Within rev-vdW-DF2, TiSe2 [Pnma] is found to have a density of states N(E) averaged over approximately E$_F$ ± 0.4 eV of 0.326 states/eV per atom and an energy difference ΔE with respect to the R$\bar{3}$m phase of 60.79 meV per atom.
triclinic C8H24Cl2AgN4O8 [P-1] was studied in r2SCAN+rVV10, where its density of states N(E) averaged over approximately E$_F$ ± 0.4 eV equals 0.060 states/eV per atom.
AuMnZr$_6$ [Pmmm] was studied in PBEsol, where its density of states N(E) averaged over approximately E$_F$ ± 0.4 eV equals 1.028 states/eV per atom and its energy relative to the ordered I4/mmm structure equals -37.71 meV per atom.
GaIn$_5$NAs$_5$ [Cm] was studied in LAK, where its density of states N(E) averaged over approximately E$_F$ ± 0.4 eV equals 0.084 states/eV per atom.
AlHfZr$_4$N$_6$ [C2/m] (under biaxial strain of -0.5% in the (001) plane) was studied in HISS, where its density of states N(E) averaged over approximately E$_F$ ± 0.4 eV equals 0.195 states/eV per atom.
Within HISS, In$_3$Ag$_{13}$ [Amm2] (ε_[100] = +1%, uniaxial) is found to have a density of states N(E) averaged over approximately E$_F$ ± 0.4 eV of 0.244 states/eV per atom.
Ni$_6$Pd$_2$CoFe$_3$ [P4mm] (under biaxial strain of +1.5% in the (110) plane) was studied in HSE06, where its density of states N(E) averaged over approximately E$_F$ ± 0.4 eV equals 0.282 states/eV per atom, its spin polarization ratio near the Fermi energy equals -24.72 % and its maximum site-projected spin moment equals 3.577 μB.
Pt$_9$FeCr$_2$ [P4/mmm] was studied in BEEF-vdW, where its density of states N(E) averaged over approximately E$_F$ ± 0.4 eV equals 1.145 states/eV per atom, its spin polarization ratio near the Fermi energy equals 29.10 % and its maximum site-projected spin moment equals 3.315 μB.
V$_2$SrBa$_3$O$_8$ [Amm2] was studied in v2-sregTM, where its density of states N(E) averaged over approximately E$_F$ ± 0.4 eV equals 0.293 states/eV per atom, its spin polarization ratio near the Fermi energy equals 91.89 % and its maximum site-projected spin moment equals 0.967 μB.
Pt$_6$Co$_5$Mo [Immm] (at 2 GPa) was studied in PBEsol, where its density of states N(E) averaged over approximately E$_F$ ± 0.4 eV equals 1.140 states/eV per atom, its spin polarization ratio near the Fermi energy equals -52.27 % and its maximum site-projected spin moment equals 1.838 μB.
Within AM05, CoPt2 [Immm] (spins parallel) is found to have a density of states N(E) averaged over approximately E$_F$ ± 0.4 eV of 1.126 states/eV per atom, a spin polarization ratio near the Fermi energy of -36.53 % and a maximum site-projected spin moment of 2.011 μB.
Sn$_4$S$_5$Se$_2$Te [P3m1] was studied in SOGGA, where its density of states N(E) averaged over approximately E$_F$ ± 0.4 eV equals 0.162 states/eV per atom.
Ta$_3$As$_2$ [P4/m] (in the unit cell of V$_3$As$_2$) was studied in r2SCAN, where its density of states N(E) averaged over approximately E$_F$ ± 0.4 eV equals 0.397 states/eV per atom.
Within r2SCAN, AlFeV$_7$Ta$_3$ [P3m1] is found to have a density of states N(E) averaged over approximately E$_F$ ± 0.4 eV of 0.948 states/eV per atom.
Within optPBE-vdW, ReTa$_4$Te$_{10}$ [Cm] (under biaxial strain of +2% in the (001) plane) is found to have a density of states N(E) averaged over approximately E$_F$ ± 0.4 eV of 0.542 states/eV per atom.
ReFe$_3$Gd$_4$Si$_4$ [I$\bar{4}$2m] was studied in PBEsol, where its density of states N(E) averaged over approximately E$_F$ ± 0.4 eV equals 0.974 states/eV per atom, its spin polarization ratio near the Fermi energy equals -6.97 % and its maximum site-projected spin moment equals 6.869 μB.
Sn$_2$AuNi$_9$ [P$\bar{3}$m1] was studied in SG4, where its density of states N(E) averaged over approximately E$_F$ ± 0.4 eV equals 1.237 states/eV per atom.
Within r2SCAN+rVV10, Ni$_4$Y$_3$As$_4$ [Immm] is found to have a density of states N(E) averaged over approximately E$_F$ ± 0.4 eV of 0.496 states/eV per atom.
SnCdCu$_2$S$_3$Se [Cc] was studied in v2-sregTM, where its density of states N(E) averaged over approximately E$_F$ ± 0.4 eV equals 0.321 states/eV per atom.
Y$_8$AsP$_3$Sb$_4$ [I4/mmm] was studied in PBEsol, where its density of states N(E) averaged over approximately E$_F$ ± 0.4 eV equals 0.143 states/eV per atom.
FeSrN$_2$ [Cmce] (under biaxial strain of +1.5% in the (100) plane) was studied in r2SCAN+rVV10, where its density of states N(E) averaged over approximately E$_F$ ± 0.4 eV equals 0.603 states/eV per atom.
Within LDA, Ag5Te2Se [C2/c] (+1.2% biaxial strain in the (001) plane) (remark: doubtful: the average over energy may be far from the value at the Fermi level itself, and can even change the other way) is found to have a density of states N(E) averaged over approximately E$_F$ ± 0.4 eV of 0.386 states/eV per atom.
Nb$_5$TaC$_3$Se$_6$ [Cm] was studied in rVV10, where its density of states N(E) averaged over approximately E$_F$ ± 0.4 eV equals 0.268 states/eV per atom, its G$_{VRH}$ equals 36.79 GPa, its modulus of elasticity (Hill average) equals 93.38 GPa and its Poisson's ratio (Voigt–Reuss–Hill average) equals 0.269.
In$_5$CaO$_8$ [F$\bar{4}$3m] (at 10 GPa) was studied in HSE06, where its density of states N(E) averaged over approximately E$_F$ ± 0.4 eV equals 0.073 states/eV per atom.
Pt$_6$Fe$_5$Mn [Cmmm] (in the unit cell of MnFe$_5$Ni$_6$) was studied in r2SCAN, where its density of states N(E) averaged over approximately E$_F$ ± 0.4 eV equals 0.573 states/eV per atom, its spin polarization ratio near the Fermi energy equals -9.12 % and its maximum site-projected spin moment equals 3.383 μB.
Within PBEsol, Lu$_6$Se$_5$ [C2/m] (in the unit cell of Sc$_6$Se$_5$) is found to have a density of states N(E) averaged over approximately E$_F$ ± 0.4 eV of 0.477 states/eV per atom, a G$_{VRH}$ of 44.74 GPa, a modulus of elasticity (Hill average) of 119.2 GPa, a Poisson's ratio (Voigt–Reuss–Hill average) of 0.333, a longitudinal sound speed in the polycrystalline material of 4.105 km s⁻¹ and a polycrystalline shear wave velocity of 2.055 km s⁻¹.
Within sX-LDA, Ir$_4$Mg$_2$SrSi$_4$ [I$\bar{4}$2m] (ε_[100] = -3%, uniaxial) is found to have a density of states N(E) averaged over approximately E$_F$ ± 0.4 eV of 0.309 states/eV per atom.
In$_6$AgZnAu$_4$Y$_4$La$_2$ [Imm2] was studied in HISS, where its density of states N(E) averaged over approximately E$_F$ ± 0.4 eV equals 0.342 states/eV per atom.
MgCdCu3Ga [P63mc] was studied in r2SCAN+rVV10, where its density of states N(E) averaged over approximately E$_F$ ± 0.4 eV equals 0.191 states/eV per atom.
Mn$_3$Se$_4$ [Fd$\bar{3}$m] was studied in PBEsol, where its density of states N(E) averaged over approximately E$_F$ ± 0.4 eV equals 0.605 states/eV per atom, its spin polarization ratio near the Fermi energy equals 39.22 %, its G$_{VRH}$ equals 16.87 GPa, its modulus of elasticity (Hill average) equals 45.69 GPa, its c$_{11}$ equals 65.55 GPa and its c$_{12}$ equals 45.50 GPa.
ZnAg$_2$O$_4$ [Fd$\bar{3}$m] (in the unit cell of Cu$_2$ZnO$_4$) was studied in LDA (remark: doubtful: a missing or small moment may come from starting with too little spin, or none), where its density of states N(E) averaged over approximately E$_F$ ± 0.4 eV equals 0.977 states/eV per atom.
Pd$_9$MnNb$_2$ [P4/mmm] was studied in PBEsol, where its density of states N(E) averaged over approximately E$_F$ ± 0.4 eV equals 0.618 states/eV per atom, its spin polarization ratio near the Fermi energy equals 5.33 %, its G$_{VRH}$ equals 94.40 GPa, its modulus of elasticity (Hill average) equals 245.7 GPa, its c$_{11}$ equals 300.6 GPa and its c$_{12}$ equals 162.9 GPa.